{"formula": "amorphous Sb22S53.8Se24.2", "xc": "r²SCAN+D3", "remark": "a learned potential made the glass; the network and its density may be an artifact of the potential", "formation energy [eV/atom]": -0.054}
{"formula": "a-SiSbSe (atomic ratio Si:Sb:Se = 5:21:74)", "xc": "r²SCAN+D3", "remark": "a learned potential made the glass; the network and its density may be an artifact of the potential", "formation energy [eV/atom]": -0.134}
{"formula": "a-InTe (atomic ratio In:Te = 12:88)", "xc": "r²SCAN+rVV10", "formation energy [eV/atom]": -0.013}